Calculated properties

the aqueous cleavage of the Ge-Si bond of GeH(SiH3)(OH)-SiH3 (a cluster model of SiGe) by OH⁻ with N(CH3)4⁺, 3 further explicit waters, etchant at 1 mol/L, its parts already together, direct path with no adduct / LC-ωPBE-D3(BJ)/SMD//B3LYP-D4 (remark: this method missed its lab check; the change with temperature is unreliable; ωB97M-V's barriers for Ge and SiGe are far above those from measured etch rates) / log10 of the Eyring rate per bond in s⁻¹ (80 °C, 1 mol/L of preassociated etchant): -2.8
H–Si(100)(2×1) with one Si–H bond per dimer atom, O atom (in C5H12CuNO; bonded to C and Cu) of the adsorbed product of the step Si-H* + Cu(dmap)2 → Si-Cu(dmap)* + Hdmap (dmap = 1-dimethylamino-2-propoxo), at a coverage of 0.85/nm² / HSE06 ΔSCF on r2SCAN+rVV10 geometries (remark: its lab check passed, but had no case like this; the product may have lower forms) / core-level O 1s binding energy (from the vacuum level of the adsorbate-free surface, calibrated to one measured line): 534.02 eV
amorphous Si$_{2}$N$_{2}$O with surface densities of 1.7 NH$_{2}$, 3.4 OH and 3.4 NH per nm², C atom (in CO; bonded to O, and to N and Si of the surface) of reacted CO (turned into CH2NO (with NH2 from the slab, on Si)), at a coverage of 0.85/nm² / r2SCAN ΔSCF on r2SCAN+rVV10 geometries (remark: not checked against measurements; one small patch, and a learned potential made the glass; the surface is metastable, as it has a lower form; other products may be lower; less sure, as electrons probably drifted into a level that the hole pulls down) / core-level C 1s binding-energy shift (relative to C bonded to O in gaseous CO): -4.03 eV / final-state (screening) part of the C 1s shift (relative to C bonded to O in gaseous CO): -3.47 eV
the gas-phase insertion MoF5 + SiF2 → Mo(SiF3)F4 / collision theory for hard spheres 5 Å across (remark: not checked against measurements; no saddle was found, and the real rate may be far lower; one step's saddle wasn't found in DFT; may be far slower at low pressure) / log10 of an upper bound on the rate constant in cm³ molecule⁻¹ s⁻¹ (100 °C, high-pressure limit): -9.5 / log10 of an upper bound on the rate constant in cm³ molecule⁻¹ s⁻¹ (200 °C, high-pressure limit): -9.5 / log10 of an upper bound on the rate constant in cm³ molecule⁻¹ s⁻¹ (300 °C, high-pressure limit): -9.4 / log10 of an upper bound on the rate constant in cm³ molecule⁻¹ s⁻¹ (400 °C, high-pressure limit): -9.4
amorphous In-Ga mixed oxide with a molar In-to-Ga ratio of 1:2, O atom (bonded to 4 In; 3.00 Å from the defect) at interstitial H (charge -1; as H on metal; nearest metals Ga at 1.8 Å, In at 2.1 Å, In at 2.4 Å, In at 3.3 Å and Ga at 3.5 Å) / LAK on r2SCAN geometries (remark: such values missed their lab check; a learned potential made the glass; usually not the lowest form at this charge; includes a lasting rearrangement of the glass) / quadrupole coupling C_Q of ¹⁷O: 4.00 MHz
La$_{2}$Si$_{2}$O$_{7}$ glass, reaction Si-O + HCl → Si-Cl + H-O of one molecule with one Si-O bond, at a typical Si–O–Si linkage of 118°, breaking bond 1.66 Å, target Si bonded to 4 O, leaving O to 2 Si / r2SCAN on r2SCAN+rVV10 geometries (remark: the same calculation in r2SCAN+rVV10 missed its lab check on reaction energies; a learned potential made the glass; other bonds change too; the search is unsure in glasses with a metal; the molecule splits at another bond first) / reaction energy (from the free gas and the empty glass, negative if favourable): 1.63 eV
the second intermediate in the aqueous cleavage of the Si-Si bond of Si(SiH3)F2-SiH3 (a cluster model of silicon) by HF2⁻, 6 further explicit waters, etchant at 1 mol/L, associative path; at this point: adduct / B3LYP-D4/C-PCM / Si-Si distance (bond to the leaving group): 2.426 Å
an O vacancy near the interface of SiO2 on Si0.5Ge0.5(001) strained to Si, 2.0 Å into the amorphous SiO2 from interface 1, total charge 0, reaction: Si-Si + HF → Si-F + H-Si / HISS (remark: one path at one site in one model; an end point may not be fully relaxed; the path dips below its end; the products have a lower arrangement; not checked against measurements) / reaction energy (final less initial state): -0.75 eV
bixbyite indium oxide, substitutional Mo impurity at the In site adjacent to a substitutional N impurity at the O site, charge +2, on the In site with 6 O at 2.13 to 2.23 Å, atom: Mo with 1 N at 1.75 Å and 5 O at 1.90 to 2.35 Å, part of the defect / r2SCAN ΔSCF (remark: such values missed their lab check, which had only other elements; less sure, as charge may have moved towards the hole) / core-level Mo 3d binding-energy shift (relative to Mo on In's site at charge +3): -1.22 eV / final-state (screening) part of the Mo 3d shift (relative to Mo on In's site at charge +3): 0.14 eV
zircon (ZrSiO$_{4}$), substitutional Al impurity at the Si site adjacent to an O monovacancy, charge +2, spin 1/2, about C1 symmetry, nucleus: Si with 4 O at 1.61 to 1.68 Å, 3.31 Å from the atom with the most spin / HSE06 / net spin on the atom (in its Voronoi cell): 0.000 electrons
(101) facet of SiO$_{2}$ in the α-cristobalite phase capped with 4.9 OCH$_{3}$ per nm², Cl atom (bonded to C of the surface) of reacted AlCl3 (split into AlCl2 (on O) and CH3Cl (with CH3 from the slab, with no bond to the surface)), at a coverage of 0.61/nm² / r2SCAN on r2SCAN+rVV10 geometries (remark: other products may be lower) / Bader charge of Cl (ground state): -0.30 e / Bader charge of Cl (with the core hole, counting its charge): 0.27 e / adsorbate's gain of Bader electrons with the core hole (which overstates the charge transfer): 0.42
a parallel bilayer of MoSi2N4 midway between AbBcBbA BcCaCcB and AbBcBbA CaAbAaC stacking, under a vertical pressure of 2 GPa, sites lettered from the bottom, anions in capitals / HSE06-D3(BJ) on r2SCAN+rVV10 geometries (remark: not checked against measurements; sensitive to the layer spacing, which this method didn't relax) / energy (enthalpy) relative to AbBcBbA BcCaCcB stacking: 24.56 meV per unit cell
polar Pca2₁ phase of ZrO$_{2}$ with 6.25 cat.% Al and Cl on 3.12% of anion sites, zero pressure, one Zr$_{30}$Al$_{2}$O$_{62}$Cl$_{2}$ SQS / LDA (remark: not checked against measurements) / lattice constant a: 5.255 Å / lattice constant b: 5.021 Å / lattice constant c: 5.045 Å
bare Rh(111), band of the C-O stretch of O bonded to C and Rh (one mode per cell) at the reacting site after the step CoCp(CO)2 → Co(C5H5)(CO)* + CO*, 1.0 nm² cell / PBEsol (remark: the product may have lower forms) / mean length of the stretching bonds: 1.247 Å
beta-silicon nitride, substitutional O impurity at the N site adjacent to H in an interstitial position, N site surrounded by 3 Si atoms averaging 1.74 Å away, m$_{tot}$(q = -1) = 1 μB, m$_{tot}$(q = -2) = 0 μB, q = -1 not in its ground-state configuration / HSE06 (remark: one charge is never the lowest (negative U); it has rearranged away from the named sites; the pair isn't bound at some charges; such values missed their lab check) / relaxation energy (charge -1, from the geometry of charge -2): 1.79 eV / relaxation energy (charge -2, from the geometry of charge -1): 2.02 eV
gaseous Ti(OMe)4(OMe2), name: (dimethyl ether)tetramethoxotitanium / G0W0@ωB97X-D3(BJ)//ωB97X-D3(BJ) (remark: not checked against measurements) / binding energy of occupied level 19 (counted from the highest, with levels of like energy grouped): 23.7 eV / binding energy of occupied level 20 (counted from the highest, with levels of like energy grouped): 29.5 eV / binding energy of occupied level 21 (counted from the highest, with levels of like energy grouped): 32.3 eV
the reaction CH3OH* → CH3* + OH* on Ru(0001) precovered with 2.9 tmm per nm², 1.02 nm² cell, tmm: trimethylenemethane / harmonic transition-state theory on optB88-vdW//rev-vdW-DF2 (remark: the same calculation in rev-vdW-DF2 missed its lab check on clean surfaces' barriers; a lower path, on which other bonds change too, may exist; only an estimate, as no saddle converged) / log10 of the forward rate constant in s⁻¹ (200 °C): -8.3 / log10 of the forward rate constant in s⁻¹ (300 °C): -5.0 / log10 of the forward rate constant in s⁻¹ (400 °C): -2.6 / log10 of the backward rate constant in s⁻¹ (300 °C, per site at unit coverages): -6.9 / log10 of the reaction probability per collision from the gas (300 °C, if the layer doesn't block it): -17.2
In at the Σ19 (331)[1-10] symmetric tilt grain boundary in fcc Cu, one solute atom per 1.11 nm² / PBEsol (remark: only its sign in r2SCAN was checked against measurements) / Rice-Wang change in the work of separation per solute atom (negative if embrittling) (solute at its most stable site on either fracture surface): -0.81 eV
bare Ag(111), reaction WCl5 → WCl4* + Cl* (dissociative adsorption), 1.15 nm² cell / RPBE//r2SCAN+rVV10 (remark: not checked against measurements) / adsorption energy before reaction (negative if bound): 0.42 eV / reaction energy (from the separated reactants to the product): 0.67 eV / reaction energy (from the separated reactants to the product, at the best site found): 0.69 eV
RhCl₃ + SiH₂Cl₂ → RhHCl₂ + SiHCl₃ (gas-phase ligand exchange) / ωB97X-D3(BJ) / Si-H distance (reacting bond in the second reactant): 1.47 Å / Si-H Mayer bond order (reacting bond in the second reactant): 0.94 / Hirshfeld charge on the Si in the second reactant: 0.35 e
monoclinic hafnium oxide [#14], substitutional In impurity at the Hf site adjacent to H in an interstitial position, charge +1, spin 1/2, about C1 symmetry, nucleus: O with 3 Hf at 2.17 to 2.27 Å and 1 In at 2.19 Å, 2.61 Å from the atom with the most spin / r2SCAN on HSE06 geometries / quadrupole coupling eQVzz/h of ¹⁷O: -1.37 MHz / net spin on the atom (in its Voronoi cell): 0.026 electrons
amorphous Ga-Zn oxide (Ga:Zn = 1:5), H atom (neighbours Ga at 1.65 Å (which has 3 O), Zn at 1.79 Å (3 O); nearest O at 2.83 and 2.83 Å) at an O vacancy holding one H (charge +1; as H on metal; the missing O was bonded to 1 Ga and 2 Zn; nearest metals Ga at 1.8 Å, Zn at 1.9 Å, Zn at 2.4 Å, Zn at 3.3 Å and Zn at 3.6 Å) / LAK on r2SCAN geometries (remark: such values missed their lab check, which had only other elements; a learned potential made the glass) / quadrupole coupling C_Q of ²H: 0.082 MHz / field-gradient asymmetry η: 0.14
the gas-phase ion-pair formation e⁻ + Rh(NMe2)2 → Rh(NMe2)⁻ + NMe2⁺ (rearranged) + e⁻ / B2GP-PLYP-D3(BJ)//ωB97X-D3(BJ) (remark: not checked against measurements) / thermochemical threshold energy at 0 K: 8.04 eV
gallium arsenide (GaAs), substitutional Zn impurity at the Ga site adjacent to an As monovacancy, charge +1, spin 1/2, about Cs symmetry, nucleus: Ga with 4 As at 2.45 to 2.47 Å, 4.04 Å from the atom with the most spin / HSE06 (remark: this charge is never the stable one; the isotropic part lacks core polarization) / principal ⁶⁹Ga hyperfine value (smallest in size): 57.5 MHz / principal ⁶⁹Ga hyperfine value (middle in size): 58.9 MHz / principal ⁶⁹Ga hyperfine value (largest in size): 72.1 MHz